First-principles data

gaseous V(CH3O)(OH)Cl3 | ωB97X-D3(BJ) | electric dipole moment 2.40 D
gas-phase dissociative ionization e⁻ + ZrCl4(OMe2) → ZrCl3(OMe2) + Cl⁺ + 2 e⁻ | B2GP-PLYP-D3(BJ)//ωB97X-D3(BJ) (remark: not checked against measurements) | thermochemical threshold at 0 K 17.67 eV
amorphous HfO2 with 6.7 OH per nm², inhibitor layer of 1-hexyne (bound by BuCCH + OH* → C6H9* + H2O), 1.19 nm² cell | optB88-vdW//r2SCAN+rVV10 (remark: r2SCAN+rVV10 missed its lab check on layers' densities and losses; one patch of a glass that a learned potential made; the full layer is unfavourable at 200 °C and 100 Pa) | ΔE per molecule added, θ = 4.2 → 5 nm⁻² 0.63 eV | ΔE per molecule added, θ = 5 → 5.9 nm⁻² 0.94 eV
reduced-density amorphous InGaZnO4 (ρ = 5.53 g cm⁻³), O atom (bonded to 2 In and 2 Zn at 2.03 to 2.19 Å), quenched sample no. 7, free of defects | r2SCAN (remark: such values missed their lab check; a learned potential made the glass) | ¹⁷O quadrupole coupling constant (C_Q) -3.66 MHz | EFG asymmetry parameter η 0.70